{"compound": "the gas-phase dissociative electron attachment e⁻ + NiF2 → NiF⁻ + F", "method": "ωB97M-V//ωB97X-D3(BJ)", "remark": "not checked against measurements; a ground state's spin is unsure; an electronic state is unsure", "E_th (thermochemical, 0 K) [eV]": 3.59}
{"compound": "gas-phase ion-pair formation e⁻ + NHiPr → NiPr⁺ (rearranged) + H⁻ + e⁻", "system": "parent molecule: isopropylaminyl radical", "method": "r2SCAN-D4//ωB97X-D3(BJ)", "remark": "not checked against measurements", "E_th (thermochemical, 0 K) [eV]": 9.20}
{"compound": "BH2⁻ formation by electron attachment to gas-phase BH2I with loss of a neutral iodine atom", "method": "PBE0-D3(BJ)//ωB97X-D3(BJ)", "remark": "not checked against measurements; a ground state's spin is unsure", "E_th (thermochemical, 0 K) [eV]": 3.32}
{"compound": "gas-phase dissociative electron attachment e⁻ + SiH2(NMe2)2 → SiH2(NMe2)⁻ + NMe2", "method": "r2SCAN-D4//ωB97X-D3(BJ)", "remark": "not checked against measurements", "E_th (thermochemical, 0 K) [eV]": 2.62}
{"compound": "the gas-phase ion-pair formation e⁻ + CF3SH → CF3⁺ + SH⁻ + e⁻", "system": "parent molecule: trifluoromethanethiol", "method": "B2GP-PLYP-D3(BJ)//ωB97X-D3(BJ)", "remark": "not checked against measurements", "E_th (thermochemical, 0 K) [eV]": 10.04}
{"compound": "appearance of Br⁺ from gaseous ScBr3 under electron impact (co-products: ScBr2 + 2 e⁻)", "method": "ωB97M-V//ωB97X-D3(BJ)", "remark": "not checked against measurements; unsure, as CCSD(T) disagrees", "E_th (thermochemical, 0 K) [eV]": 15.95}
{"compound": "the gas-phase dissociative ionization e⁻ + AlCl(NCO) → AlCl⁺ + NCO + 2 e⁻", "method": "CCSD(T)//ωB97X-D3(BJ)", "remark": "not checked against measurements", "E_th (thermochemical, 0 K) [eV]": 12.38}
{"compound": "FeH(CO)2⁻ formation by electron attachment to gas-phase FeH2(CO)2 with loss of a neutral hydrogen atom", "method": "B2GP-PLYP-D3(BJ)//ωB97X-D3(BJ)", "remark": "not checked against measurements", "E_th (thermochemical, 0 K) [eV]": 1.12}
{"compound": "dissociative attachment process e + SiO(OH)2 → O⁻ + Si(OH)2 in the gas phase", "method": "B2GP-PLYP-D3(BJ)//ωB97X-D3(BJ)", "remark": "not checked against measurements", "E_th (thermochemical, 0 K) [eV]": 4.35}
{"compound": "gas-phase ion-pair formation e⁻ + Si(OH)2(OMe)2 → Si(OH)(OMe)2⁺ + OH⁻ + e⁻", "method": "PBE0-D3(BJ)//ωB97X-D3(BJ)", "remark": "not checked against measurements", "E_th (thermochemical, 0 K) [eV]": 10.42}
{"compound": "the gas-phase ion-pair formation e⁻ + SiFBrI2 → SiBrI2⁺ + F⁻ + e⁻", "method": "PBE0-D3(BJ)//ωB97X-D3(BJ)", "remark": "not checked against measurements", "E_th (thermochemical, 0 K) [eV]": 10.14}
{"compound": "dissociative electron attachment to gas-phase SiS yielding S⁻ and Si", "method": "CCSD(T)//ωB97X-D3(BJ)", "remark": "not checked against measurements", "E_th (thermochemical, 0 K) [eV]": 4.18}
{"compound": "gas-phase dissociative ionization e⁻ + nBuSH → nBu + SH⁺ + 2 e⁻", "system": "parent molecule: 1-butanethiol", "method": "PBE0-D3(BJ)//ωB97X-D3(BJ)", "remark": "not checked against measurements", "E_th (thermochemical, 0 K) [eV]": 13.44}
{"compound": "CF3C(O)CF2⁻ formation by electron attachment to gas-phase (CF3)2CO with loss of a neutral fluorine atom", "system": "parent molecule: hexafluoroacetone", "method": "PBE0-D3(BJ)//ωB97X-D3(BJ)", "remark": "not checked against measurements", "E_th (thermochemical, 0 K) [eV]": 2.25}
{"compound": "gas-phase dissociative ionization e⁻ + InH(NEtMe) → In(NEtMe)⁺ + H + 2 e⁻", "method": "r2SCAN-D4//ωB97X-D3(BJ)", "remark": "not checked against measurements", "E_th (thermochemical, 0 K) [eV]": 7.90}
{"compound": "gas-phase ion-pair formation e⁻ + Zn(NHtBu) → Zn⁺ + NHtBu⁻ + e⁻", "method": "B2GP-PLYP-D3(BJ)//ωB97X-D3(BJ)", "remark": "not checked against measurements", "E_th (thermochemical, 0 K) [eV]": 9.38}
{"compound": "gas-phase EI fragmentation pathway CF3CH2 + e⁻ → [CF3]⁺ + CH2 + 2e⁻", "system": "parent molecule: 2,2,2-trifluoroethyl radical", "method": "r2SCAN-D4//ωB97X-D3(BJ)", "remark": "not checked against measurements", "E_th (thermochemical, 0 K) [eV]": 13.48}
{"compound": "TaO⁻ formation by electron attachment to gas-phase TaO2 with loss of a neutral oxygen atom", "method": "r2SCAN-D4//ωB97X-D3(BJ)", "remark": "not checked against measurements", "E_th (thermochemical, 0 K) [eV]": 6.24}
{"compound": "EI fragmentation Ir(CO)(NO) + e⁻ → [NO]⁺ + Ir(CO) + 2e⁻ (gas phase)", "method": "r2SCAN-D4//ωB97X-D3(BJ)", "remark": "not checked against measurements", "E_th (thermochemical, 0 K) [eV]": 12.62}
{"compound": "gas-phase dissociative ionization e⁻ + TiF4(NCMe) → TiF3(NCMe)⁺ + F + 2 e⁻", "system": "NCMe: acetonitrile", "method": "ωB97M-V//ωB97X-D3(BJ)", "remark": "not checked against measurements", "E_th (thermochemical, 0 K) [eV]": 12.21}
{"compound": "formation of the CF3⁺ fragment ion via e⁻ + Se(CF3) → Se + CF3⁺ + 2e⁻ in the gas phase", "method": "PBE0-D3(BJ)//ωB97X-D3(BJ)", "remark": "not checked against measurements", "E_th (thermochemical, 0 K) [eV]": 11.68}
{"compound": "gas-phase dissociative electron attachment e⁻ + AlCl3(PMe3) → AlCl2(PMe3) + Cl⁻", "method": "PBE0-D3(BJ)//ωB97X-D3(BJ)", "remark": "not checked against measurements", "E_th (thermochemical, 0 K) [eV]": 1.65}
{"compound": "CF3⁻ + HCHO⁺ ion-pair channel of gas-phase OCH2CF3 under electron impact", "system": "parent molecule: 2,2,2-trifluoroethoxyl radical", "method": "r2SCAN-D4//ωB97X-D3(BJ)", "remark": "not checked against measurements", "E_th (thermochemical, 0 K) [eV]": 9.95}
{"compound": "TiCl2(OSiH3)⁺ + Cl + 2e⁻ channel in electron ionization of gaseous TiCl3(OSiH3)", "method": "CCSD(T)//ωB97X-D3(BJ)", "remark": "not checked against measurements; some of this molecule's thresholds have a large triples correction", "E_th (thermochemical, 0 K) [eV]": 12.29}